First-principles data

crystal  symmetry  functional  largest site-resolved magnetic moment [Bohr magnetons]  volume magnetization μ_0M [T]
NiFeAl2S5  Cm  r2SCAN+rVV10  3.31  0.00